Calculated properties

Crystal, Space group, System, Functional, Calculated band gap [eV]
Ag₃Ni (110) surface, P4/mmm, film 4.0 angstroms in thickness, DFT (PBEsol), 0.00